Compound & Space group & Case & Theory & Lattice constant a [Å] & Mean distance from the doped site to its 3 nearest neighbours [Å] & Change in volume per atom [%] \\
\hline
Bi4Si3O12 & I-43d & Zn substituting for Bi, 1 in 8 & r2SCAN & 10.27 & 1.923 & -1.158 \\